Calculated properties

With r²SCAN, we obtain for CsMgVO4 (F-43m) a ΔH_f of -2.68 eV/atom. With r²SCAN, we obtain for cubic SrRhSi (P2_13, no. 198) a ΔH_f of -0.78 eV/atom. Calculations on KCr2O4 (P21/m) with r²SCAN yield a ΔH_f of -2.26 eV/atom. Calculations on orthorhombic LaYSc2O6 (Pmc2_1, no. 26) with r²SCAN yield a ΔH_f of -3.83 eV/atom. With r2SCAN+rVV10, we obtain for tetragonal Tl2WBr6 (I4/m, no. 87) a ΔH_f of -0.77 eV/atom. With PBE, we obtain for monoclinic calcium selenite (CaSeO3) (P2_1/c, no. 14) a ΔH_f of -1.80 eV/atom. In experiments on Ta2N (phase not stated), the formation enthalpy is -65 kcal/mol (298 K). With r²SCAN, we obtain for Ta2N (Pbcn) (no spin) a ΔH_f of -1.03 eV/atom. Calculations on orthorhombic LaICl2 (Cmcm, no. 63) with r²SCAN yield a ΔH_f of -2.43 eV/atom. Calculations on tetragonal LaSbTe (P4/nmm, no. 129) with PBE yield a ΔH_f of -1.27 eV/atom. With r2SCAN+rVV10, we obtain for monoclinic LuAgTe2 (P2_1/m, no. 11) a ΔH_f of -0.98 eV/atom. With r²SCAN, we obtain for monoclinic Ti2Mo3As4 (C2/m, no. 12) a ΔH_f of -0.60 eV/atom. With r²SCAN, we obtain for orthorhombic SrMnP2 (Cmme, no. 67) a ΔH_f of -0.89 eV/atom. With r²SCAN, we obtain for tetragonal Ni5ZnP (P4/mmm, no. 123) a ΔH_f of -0.33 eV/atom. With r²SCAN, we obtain for orthorhombic CsMnCrTe2 (Cccm, no. 66) a ΔH_f of -0.78 eV/atom. Calculations on orthorhombic ordered Ga0.5Al1.5O3 (Pmn2_1, no. 31) with r²SCAN yield a ΔH_f of -2.98 eV/atom. Calculations on LiMgNi2H6 (P4/mmm) with r²SCAN yield a ΔH_f of -0.26 eV/atom. Calculations on CsKNaSb (R3m) with r2SCANh yield a ΔH_f of -0.56 eV/atom. With PBE, we obtain for RuBi4Br2 (I4/m) a ΔH_f of -0.32 eV/atom. Calculations on monoclinic Li4NiTeO6 (C2/m, no. 12) with r²SCAN yield a ΔH_f of -1.79 eV/atom. Calculations on monoclinic KCu3S2 (C2/m, no. 12) with r²SCAN yield a ΔH_f of -0.57 eV/atom. Calculations on triclinic Hg7Al2Cl8 (P-1, no. 2) with r2SCAN+D4 yield a ΔH_f of -1.04 eV/atom. With r²SCAN, we obtain for Sr7La2O10 (R-3m) a ΔH_f of -3.14 eV/atom. Calculations on orthorhombic NaLaTc2O6 (Pmc2_1, no. 26) with r2SCAN+rVV10 yield a ΔH_f of -2.35 eV/atom. With PBE, we obtain for Ti2Ta7O9 (P4/mmm) a ΔH_f of -2.11 eV/atom.